First-principles data

Cd2Mg4S5Se [P3m1], +3% shear strain between [11-20] and [0001] by PET-MAD-S 1.6 (machine-learned potential) → total energy per atom referenced to zero strain 1.225 meV atom⁻¹, shear stress σs 0.514 GPa
PtSn2Se6 [P-3m1] by r²SCAN+rVV10 → ΔHf -0.44 eV atom⁻¹
WLi2S4 [I-42m] by DD-RSH-CAM → calculated bandgap energy 3.36 eV
Ti2CrIr2CuGa2 [P-4m2] by MACE-MPA-0 (machine-learned potential) → ΔHf -0.52 eV atom⁻¹
ReTe2Cl12 [P-1], uniaxially strained by +2.4% along [001], zero transverse strain by r²SCAN+rVV10 → avg. NN distance rNN 2.346 Å, shortest Re–neighbor distance in the first coordination shell 2.358 Å, longest Re–neighbour distance in the first coordination sphere 2.363 Å
TaLiO3 [Pnma], at 12 gigapascals by DD-r²SCANH (remark: doubtful: the step to a band edge, which was taken from another method's bands, may not hold here) → calculated minimum direct energy gap 5.220 eV [expt.: TaLiO3 (R3c) at ambient pressure: smallest direct gap 4.9 eV (298 K)]
RuCa4O6 [R-3c], uniaxial strain ε = -0.8% along [0001] by DFT-PBEsol → net magnetic moment μ 0.18 μB/atom
beta-Li3N [P6_3/mmc], +1.5% shear, axes [11-20] and [1-100] by CHGNet 0.3.0+D3(BJ) (machine-learned potential) → total energy per atom referenced to zero strain 0.268 meV atom⁻¹, shear stress σs 0.429 GPa